DFT results

optB88-vdW//rev-vdW-DF2 predicts that Ni(cyclo[CCHCHCHCH]) adsorbed on Al/Ni-terminated NiAl(110) precovered with 1.8 Ni(Cp) per nm² (cell cross-section 1.64 nm^2) (remark: the same calculation in rev-vdW-DF2 missed its lab check on clean surfaces) has a formation energy relative to Ni(s), CH₄(g) and H₂(g) of 6.25 eV.